At the HSE06 on r2SCAN geometries level, a Zn atom (bonded to 4 O; 3.34 Å from the defect) at interstitial H (charge -1; as H on metal; nearest metals Zn at 1.7 Å, In at 1.8 Å, Zn at 2.7 Å, Zn at 2.8 Å and Zn at 3.0 Å) in amorphous In-Ga-Zn-O (In:Ga:Zn = 2:1:3) (remark: such values missed their lab check; a learned potential made the glass; usually not the lowest form at this charge; includes a lasting rearrangement of the glass) shows a ⁶⁷Zn C_Q of -19.9 MHz.
At the HSE06 on r2SCAN geometries level, an O atom (of a hydroxyl; neighbours In at 2.17 Å (which has 5 O), In at 2.33 Å (6 O), In at 2.43 Å (5 O); H at 0.995 Å; 1.0 Å from the defect) at interstitial H (charge -1; as a hydroxyl; nearest metals In at 2.5 Å, In at 2.6 Å, In at 2.8 Å, In at 2.8 Å and In at 3.0 Å) in In<sub>2</sub>O<sub>3</sub> (amorphous) (remark: such values missed their lab check; a learned potential made the glass; it may ionize in a larger cell; metals trap two of the electrons, and in HSE06 such forms are almost never as stable as charge +1; includes a lasting rearrangement of the glass) shows a C_Q (e²qQ/h) of ¹⁷O of -3.71 MHz and an asymmetry parameter η of the electric field gradient tensor of 0.74.
According to LAK on r2SCAN geometries, an In atom (bonded to 5 O at 2.09 to 2.20 Å) in amorphous InGaO_x (In/Ga = 1/2) (pristine structure from quench run 7) (remark: such values missed their lab check, which had only other elements; a learned potential made the glass) has a ¹¹⁵In nuclear quadrupole coupling constant (C_Q) of -54 MHz.
According to HSE06 + transition-state theory with r2SCAN prefactors, V_O in a-InGaZnO<sub>4</sub> (cooling rate 270 K/ps) (sample #4, 168 atoms) (remark: a learned potential made the glass; not checked against measurements; corrected for the glass's own relaxation) has a log10 D<sub>0</sub> (cm²/s), q = +2, 100–400 °C of -1.3.
At the DD-r2SCAN level, Cl on C's site next to interstitial H in 4H-SiC (P63mc) (on the quasi-cubic site of C, net spin 1 μB at charge +1 and 0 μB at charge 0, in a metastable form at charge 0) (remark: depends on the cell's size; such values missed their lab check) shows a lattice relaxation energy in charge state +1, starting from the relaxed structure of charge state 0 of 0.54 eV, a Huang–Rhys factor in charge state +1, starting from the geometry of charge state 0 of 9.0, an effective harmonic phonon energy of the q = +1 potential energy curve in the +1/0 configuration coordinate diagram of 54 meV, a lattice relaxation energy in charge state 0, starting from the relaxed structure of charge state +1 of 0.37 eV, a Huang–Rhys factor in charge state 0, starting from the geometry of charge state +1 of 6.0 and an effective harmonic phonon energy of the q = 0 potential energy curve in the +1/0 configuration coordinate diagram of 53 meV.
According to r2SCAN+rVV10 on rescaled r2SCAN geometries, Br bound to the Si vacancy in Si<sub>2</sub>Ti (Cmcm) (lowest in energy of the symmetry-distinct Si sites) (remark: not checked against measurements; the lowest interstitial has a host atom off its site, which may take a high barrier to reach; includes the vacancy's move to another kind of site) has a base-10 logarithm of the number of vacancies per host atom needed to bind half of the bromine atoms at 100 °C of -68.9, a base-10 logarithm of the number of vacancies per host atom needed to bind half of the bromine atoms at 400 °C of -38.2 and a base-10 logarithm of the number of vacancies per host atom needed to bind half of the bromine atoms at 800 °C of -24.0.
At the r2SCAN+rVV10 level, the reaction O-Ni(C5H5)* + H2S → O-Ni(SH)* + CpH (co-reactant's ligand exchange; following O-H* + NiCp2 → O-Ni(C5H5)* + CpH; the grafted Ni is bonded to one O of the surface) on α-cristobalite SiO2(101) with 4.9 single silanols per nm² (1.63 nm² cell) shows a ΔE<sub>ZPE</sub> of the intrinsic activation barrier (adsorbed state → TS) of -0.04 eV, a ZPE contribution to the saddle-point energy relative to the separated reactants of 0.06 eV, a ZPE correction to the adsorption energy of the unreacted adsorbed state of 0.09 eV and a ZPE correction to the reaction energy, separated reactants → separated products of 0.08 eV.
According to r²SCAN, the P–vacancy complex (P<sub>Si</sub>–Vac<sub>Zr</sub>) in zircon (O<sub>4</sub>SiZr) (charge -1, C1 symmetry, local vibrational mode: the 3rd highest of 3 found about its light atoms, in a phonon gap) (remark: its lab check passed, but had no case like this) has a wave number within the harmonic approximation of 718 1/cm and an ω<sub>harm</sub> (¹⁶O→¹⁸O at defect O) of 710 1/cm.
At the r²SCAN level, Re at the bcc W Σ5 (210)[001] symmetric tilt GB (most open W substitutional site, solute coverage 1/0.90 nm⁻²) (remark: this method missed its lab check) shows a ΔE<sub>seg</sub> (bulk W substitutional reference, negative = exothermic segregation) of 0.00 eV.
At the r2SCAN on HSE06 geometries level, Cl on O's site next to Ge on Al's site in α-Al2O3 (R-3c) (charge +1, spin 1/2, about C1 symmetry, nucleus: Al with 5 O at 1.77 to 2.02 Å and 1 Cl at 2.12 Å, 4.07 Å from the atom with the most spin) (remark: this charge is never the stable one; the isotropic part lacks core polarization) shows a ²⁷Al Fermi contact coupling A<sub>iso</sub> of 5.24 MHz and a ²⁷Al anisotropic hyperfine constant b (A∥ = a + 2b) of 0.57 MHz.
According to r2SCAN+rVV10//rev-vdW-DF2, cyclo[C(CH<sub>2</sub>CH<sub>3</sub>)(SiI)CHCHCHCH]* on NiSi(010), mixed Ni/Si termination, indexed with b < a < c (remark: the same calculation in rev-vdW-DF2 missed its lab check; some starts fell apart, so it may be short-lived) has a formation energy w.r.t. CH<sub>4</sub>(g) + SiH<sub>4</sub>(g) + HI(g) + H<sub>2</sub>(g) of 4.20 eV.
According to HSE06, a Si interstitial defect in ordered Ga<sub>0.5</sub>Al<sub>0.5</sub>Sb (P-4m2) (atomically ordered alloy) has a nearest-neighbour Si–Ga distance, charge state 0 of 2.34 Å and a nearest-neighbour Si–Ga distance, charge state -1 of 2.36 Å.
According to r²SCAN, an O atom (bonded to 1 Ga and 3 Zn; 3.11 Å from the defect) at an O vacancy (charge 0; the missing O was bonded to 4 Zn; nearest metals Zn at 1.5 Å, Zn at 1.6 Å, Zn at 1.9 Å, Zn at 2.2 Å and Zn at 3.1 Å) in amorphous GaZnO_x (Ga/Zn = 1/2) (remark: not checked against measurements; a learned potential made the glass; with the core hole its sign may differ) has a ΔE<sub>B</sub>(O 1s, initial state) with respect to the pristine-film O average of 0.20 eV and an initial-state oxygen 1s core-electron binding energy minus that of the same atom without the defect of 0.03 eV.
According to DD-r2SCAN, substitutional Ga on the Mg site in periclase (MgO) (N↑ − N↓ equivalent to 0 μB at q = +1 and 1 μB at q = 0) (remark: one charge is never the lowest (negative U); from an extrapolated curve; such values missed their lab check) has a lattice relaxation energy in charge state 0, starting from the relaxed structure of charge state +1 of 1.79 eV and a Huang–Rhys factor in charge state 0, starting from the geometry of charge state +1 of 25.
According to r2SCAN+rVV10, 1L Al<sub>2</sub>S<sub>2</sub>Se (α-In<sub>2</sub>Se<sub>3</sub> prototype, bottom→top S-Al-S-Al-Se) (relative to the fourfold-metal-below polar form, a polar AbBaC stacking on its own relaxed lattice) (remark: not checked against measurements) has a total energy referenced to the polar state of 4.46 meV per 5-atom cell.
According to HSE06, an O vacancy with added Cl near the interface of Si4O5N2 on Si(001) (0.3 Å into the amorphous Si4O5N2 from interface 1) (remark: one site in one model; its depth differs with its charge; not checked against measurements) has an energy of the passivation reaction with respect to free Cl<sub>2</sub> molecules, for a Fermi level at the center of the Si bandgap (negative values exothermic) of -0.57 eV and an energy of passivation by HCl with elimination of 1/2 H<sub>2</sub> (E<sub>F</sub> midway between the Si VBM and CBM, negative if exothermic) of 0.41 eV.
At the PBE0-D3(BJ)//ωB97X-D3(BJ) level, the gas-phase abstraction Rh(MeCp)(chd) + NH2 → Rh(cyclo[CH2CHCHCHCHCH])(MeCp) + NH3 (chd: 1,3-cyclohexadiene) (remark: the same calculation in ωB97M-V missed its lab check on activation energies) shows a doublet TS enthalpy relative to isolated reactants (T = 298 K) of -7.3 kJ mol⁻¹.
At the optB88-vdW//rev-vdW-DF2 level, breakdown of SiHN(CH<sub>3</sub>)<sub>2</sub> already adsorbed on Si/Ti-terminated Ti<sub>5</sub>Si<sub>3</sub>(0001) into N(CH<sub>3</sub>)<sub>2</sub>* and SiH* (remark: the same calculation in rev-vdW-DF2 missed its lab check; the program warned about an electronic state) shows an E<sub>TS</sub> − E<sub>IS</sub>, with the adsorbed reactant as initial state of 0.98 eV.
According to r2SCAN+rVV10, the etch step (*Si)(*SiH)2SiF + F(g) → (*SiH)2SiF2 + *Si• (F• breaking the Si-Si back bond) on slab of Si(110) whose top-layer atoms are each capped with one H (lateral cell size: 1.25 nm²) has a ZPE correction to the reaction energy (separated reactants → product) of 0.06 eV.
According to BEEF-vdW on rescaled rev-vdW-DF2 geometries, penetration of atomic oxygen into the aluminum-terminated (110) surface of Al<sub>3</sub>Ta (weakest-bound of 3 O adatoms per supercell (4.3 atoms/nm²), from its preferred subsurface site in the top 2.15 Å to its preferred site 2.15 to 5 Å below the surface, others still adsorbed) (remark: not checked against measurements; not the effective barrier, as the route passes a lower minimum that would trap the atom) has a saddle-point energy relative to the initial site, ZPE not included of 1.10 eV.
According to HSE06 ΔSCF on r2SCAN+rVV10 geometries, a Ti atom (in C6H16N2Ti; bonded to 2 N, and to 2 O of the surface) of the adsorbed product of the step O-H* + O-Ti(NEtMe)3* → (O)2Ti(NEtMe)2* + HNEtMe (earlier: Ti(NEtMe)4 binds at O-H and loses NEtMe as HNEtMe) on hydroxylated anatase TiO<sub>2</sub>(001) surface (4.7 terminal OH/nm²) (coverage = 0.78/nm2) (remark: its lab check passed, but had no case like this; the real surface's full reconstruction is left out; the product may have lower forms; less sure for a transition metal in a compound) has a titanium 2p3/2 core-electron binding energy shift (ΔCEBE) from the same level in the substrate of -2.01 eV.
At the LDA level, tetragonal (P42/nmc) Hf0.25Zr0.75O2 with Al on 6.25% of the cation sites and compensating vacancies on 1.56% of the O sites (stress-free, one quasi-random Zr23Hf7Al2O63 cell) (remark: the same calculation in r2SCAN+rVV10 missed its lab check; the cell is held, and may deform if free) shows an orientationally averaged static dielectric constant, clamped cell of 39.1, a lowest principal static dielectric constant at constant strain of 20.7, a middle principal static relative permittivity at fixed strain of 43.3 and a largest principal static ε<sub>r</sub> at constant strain of 53.5.
At the r2SCAN on HSE06 geometries level, the Zn–Zn complex (Zn<sub>Al</sub>–Zn<sub>Al</sub>) in wurtzite AlN (charge -1, spin 1/2, about Cs symmetry, nucleus: Al with 4 N at 1.86 to 1.90 Å, 1.86 Å from the atom with the most spin, mean of 2 alike) shows a quadrupole coupling constant C<sub>Q</sub>(²⁷Al) of 2.98 MHz and a net unpaired spin inside the atomic Voronoi polyhedron of -0.002 electrons.
At the r2SCAN+rVV10 on rescaled rev-vdW-DF2 geometries level, subsurface interstitial Si under the Al-terminated Al3Ti(110) surface (1.4 Si atoms/nm², most stable site up to 2.15 Å deep) (remark: the same calculation in rev-vdW-DF2 missed its lab check on pure metals; metastable, as a structure with a displaced host atom lies over 1 eV lower; reference state: metastable, as a structure with a displaced host atom lies lower) shows an energy relative to the Si adatom of 1.48 eV.
According to r2SCAN+rVV10, antipolar orthorhombic (Pbca) ZrO2 with Ca on 3.12% of the cation sites and W on 3.12% of the cation sites (stress-free, one quasi-random Zr30CaWO64 cell) has a mean Bader net atomic charge on calcium of 1.58 e, a mean Bader net atomic charge on zirconium of 2.69 e, a mean Bader net atomic charge on tungsten of 3.14 e and a mean Bader net atomic charge on oxygen of -1.33 e.
According to ωB97X-D3(BJ), the homogeneous gas reaction in which TiH<sub>2</sub>Cl<sub>2</sub> and AlH<sub>3</sub> swap ligands to yield TiH<sub>3</sub>Cl and AlH<sub>2</sub>Cl has a length of the reacting Ti–Cl bond in the first reactant of 2.16 Å, a Mayer's bond order for the reacting titanium-chlorine bond in the first-listed reactant of 1.14, a Ti partial charge in the first reactant (Hirshfeld scheme) of 0.48 e, a R_Al–H (reacting bond in reactant 2) of 1.59 Å, a Mayer bond order of the second reactant's reacting aluminum–hydrogen bond of 0.95 and a Hirshfeld atomic charge q(Al) in the second reactant of 0.49 e.
At the r2SCAN with a full core hole level, an O atom (neighbours Ga at 1.81 Å (which has 4 O), Ga at 1.87 Å (5 O), In at 2.20 Å (6 O)) in amorphous InGaO_x (In/Ga = 3/1) (quenched sample no. 5, free of defects, convolved with a 1 eV broadening function, energies calibrated on the observed peak of ZnO) (remark: such values missed their lab check; a learned potential made the glass) shows an O K-edge onset energy (σ = 0.25 Mb) of 532.12 eV, an intensity-weighted mean energy of the O K-edge absorption (528–548 eV) of 538.92 eV, an O K-edge XAS peak position (1st of 3 peaks) of 534.3 eV, a hν at the 2nd of 3 O K-edge absorption maxima of 537.5 eV and a hν at O K-edge XAS peak 3 of 3 of 541.3 eV.
At the RPBE ΔSCF on r2SCAN+rVV10 geometries level, a surface Mo atom (bonded to 10 Mo, and to 2 C of the adsorbate; 0.2 Å above the adsorbate-free surface's top heavy atom) beside intact adsorbed HfCp(NMe2)3 on bare (110)-oriented molybdenum surface (coverage = 0.89/nm2) (remark: its lab check passed, but had no case like this; partly dissociated, with a bond stretched by over 18%) shows a Mo 3d5/2 core-level binding energy (CLBE, Fermi-level reference, aligned to one measured peak) of 227.95 eV and a molybdenum 3d5/2 core-electron binding energy shift (ΔCEBE) from the same level in the substrate of 0.05 eV.
At the HSE06 level, hydrogen interstitial (H_i) in amorphous In-W oxide with In:W = 5:1 (sample #2, 165 atoms) (remark: a learned potential made the glass; the activation energy is too high, to judge by measurements on In-Ga-Zn oxides) shows a long-range migration enthalpy E<sub>m</sub> from the ground-state site, q = +1 of 1.71 eV.
At the r2SCAN+rVV10//rev-vdW-DF2 level, the reaction SiHCl3* → SiHCl2* + Cl* on Si-terminated MnP-type RhSi(011) (axes b < a < c) precovered with 3.8 CH2CHCH2 per nm² (periodic surface cell of 1.58 square nanometres) (remark: the same calculation in rev-vdW-DF2 missed its lab check on clean surfaces' barriers; the layer has a lower arrangement that the search missed; the layer rearranges into a higher form than its reference, and a lower one may exist; any barrier to entering the layer is left out; the saddle is mainly another motion than the bond's breaking; further bonds break past the saddle) shows an apparent activation barrier, referenced to the gas-phase reactant of 0.06 eV.
At the HSE06 level, V_O in a-Ga-Sn-Zn-O (Ga:Sn:Zn = 1:2:4) (average of 3 O sites with 1 Ga, 1 Sn and 2 Zn as nearest neighbors) (remark: a learned potential made the glass; probably too shallow; leaves out levels buried in the valence band; some of its traps are shallow in r2SCAN, and may ionise in a larger cell) shows an occupied defect-state KS energy minus CBM energy, charge 0 of -1.20 eV.
According to a mean-field microkinetic model on optB88-vdW//rev-vdW-DF2 (worse than guessing on published processes), thermal ALD of CoSi2 on Si-terminated CoSi2(111) from Co(iPr-amd)2, then SiH3N(CH3)2 (doses: 10 Pa for 2 s then 100 Pa for 10 s, with 5 s purges, iPr-amd: N,N'-diisopropylacetamidinate) (remark: this model missed its lab check; growth from the precursor alone may be false; the precursor already loosens a ligand as it lands; the model has no sink for the precursor's carbon, so any that stays limits growth; saturation is unsure, as dense layers rebuild the surface; self-limited growth, off the film's composition, with solid C favoured; growth that counts as self-limited may still rise with the dose) has a net GPC (Co, 400 °C) of 6.2 atoms/nm².